With r²SCAN-D4//ωB97X-D3(BJ), we obtain for the gas-phase ligand exchange Pt(MeCp)(CH3)3 + BH3 → PtH(MeCp)(CH3)2 + BH2CH3 (remark: not checked against measurements) a ΔH_rxn at 298 K of -72.2 kJ mol⁻¹.
With r²SCAN+rVV10, we obtain for tricarbonyl(trimethylenemethane)ruthenium adsorbed on a full inhibitor layer of trimethoxy(propyl)silane (bound by Si(nPr)(OMe)3 → SiC5H13O2* + CH2O* + ½ H2; 2.0 per nm²) on Mo(110) (clean surface) (simulation cell cross-section 1.54 nm²) a nearest-neighbor distance from the molecule's C to inhibitor H of 2.64 angstrom, a height of the precursor's Ru relative to the undisturbed layer's topmost non-H atom of 1.5 angstrom and a Q_Bader(adsorbate) of -0.01 e.